First-principles data

OFR2 predicts that Ag2NiGeSe4 (I-4) (spins alternating (110) planes) has an electronic DOS in a window of about ±0.4 eV centered on the Fermi energy of 0.557 states/eV per atom and a largest atomic spin magnetic moment of 0.747 μ_B.
DFT-PBEsol predicts that Ag₂CdSnSe₃Te (Ama2, No. 40) has an electronic DOS in a window of about ±0.4 eV centered on the Fermi energy of 0.321 states/eV per atom and an E − E(Cm ordering) of 43.55 meV per atom.
r2SCAN+D3(BJ) gives Nb₂Sn₃Te₁₀ (C2/m, No. 12) an electronic DOS in a window of about ±0.4 eV centered on the Fermi energy of 0.466 states/eV per atom.
DFT-PBEsol predicts that MnWCr₁₀ (P1̄, No. 2) has an electronic DOS in a window of about ±0.4 eV centered on the Fermi energy of 0.932 states/eV per atom, a Voigt–Reuss–Hill shear modulus of 130.2 GPa, a Young's modulus E in the Hill approximation of 339.1 GPa, a VRH Poisson's ratio of 0.302, a longitudinal wave speed cL in a polycrystal of 7.091 km/s and a vt (polycrystal) of 3.778 km/s.
DFT (r2SCAN) predicts that Mg₆Pd₈SbAs (P2/m, No. 10) (-0.5% biaxial strain in the (001) plane) has an electronic DOS in a window of about ±0.4 eV centered on the Fermi energy of 0.314 states/eV per atom, a total energy per atom referenced to zero strain of 0.551 meV per atom and a mean in-plane stress (negative in compression) of -1.096 GPa.
hybrid DFT (HSE06) predicts that Zr₂TiCo₂Si₃ (Cmc2₁, No. 36) (+2% biaxial strain in the (001) plane, other dimensions held) has an electronic DOS in a window of about ±0.4 eV centered on the Fermi energy of 0.515 states/eV per atom, a total energy per atom referenced to zero strain of 15.32 meV per atom and a mean in-plane stress (negative in compression) of 7.925 GPa.
mBEEF predicts that TaGe (Cmmm, No. 65) has an electronic DOS in a window of about ±0.4 eV centered on the Fermi energy of 0.768 states/eV per atom.
DFT (LDA) gives Zr₂Ti₃Ge₄ (P2₁/c, No. 14) (at 8 GPa) an electronic DOS in a window of about ±0.4 eV centered on the Fermi energy of 0.599 states/eV per atom.